Calculated properties

SnTiBa2O6 in Fm-3m, no. 225 by HSE06 -> volume 13.3 Å^3/atom
PdCoP in P4/nmm, no. 129 by MACE-MPA-0 (machine-learned potential) -> volume 12.7 Å^3/atom
rock-salt MgSe in Fm-3m by HSE06 -> volume 20.4 Å^3/atom
PtSc6SeS in P-6, no. 174 by MS0 -> volume 19.9 Å^3/atom
AgCuNi3Ca in Amm2, no. 38 by PBEsol -> volume 14.7 Å^3/atom
Ca2LaYGa4Si2Ge2 in C2/m by MACE-MPA-0 (machine-learned potential) -> volume 22.3 Å^3/atom
ReW2S3Se3 in Cm, no. 8 by rVV10 -> volume 19.8 Å^3/atom
ThP2S6 in P4_2/m, no. 84 by PET-OMat-S+D3(BJ) (machine-learned potential) -> volume 25.3 Å^3/atom
Ba3NaP in P6_3/mmc, no. 194 by r2SCAN -> volume 55.0 Å^3/atom
Tc2P3 in C2/m, no. 12 by r2SCAN -> volume 14.3 Å^3/atom
Cu3CdTi8 in C2/m, no. 12 by PET-MAD-S 1.6 (machine-learned potential) -> volume 16.0 Å^3/atom
AlAgZr in P-62m, no. 189 by r2SCAN -> volume 18.7 Å^3/atom
Y4BSe3 in Cmmm, no. 65 by r2SCAN -> volume 23.1 Å^3/atom
NiMoSi in Pnma, no. 62 by r²SCAN+SOC -> volume 12.6 Å^3/atom
In3Ir2 in P-3m1, no. 164 by PBEsol -> volume 19.2 Å^3/atom
Bi2CoLa4 in I4/mmm, no. 139 by r2SCAN -> volume 32.2 Å^3/atom
Hg2MgSe2S in P1, no. 1 by r2SCAN -> volume 27.2 Å^3/atom
HfTe4 in P4/mcc by HISS -> volume 31.5 Å^3/atom
Ti2MoCu in Fm-3m by EAM (force field) -> volume 15.9 Å^3/atom
ordered Al0.5In0.25Ga0.25N in Cm, no. 8 by PBEsol (remark: doubtful: it relaxed to a cell whose proportions differ from the given one's by over 8%) -> volume 11.9 Å^3/atom
ZrLu2O5 in Cmcm, no. 63 by SevenNet-l3i5 (machine-learned potential) -> volume 15.2 Å^3/atom
In2Ga3As4Sb in Imm2 by HSE06 -> volume 26.2 Å^3/atom
NiFeCaAs2 in I-4m2, no. 119 by r2SCAN (remark: not the ground state) -> volume 17.0 Å^3/atom
SnNi3Rh4 in I4/mmm, no. 139 by r2SCAN (remark: doubtful) -> volume 13.4 Å^3/atom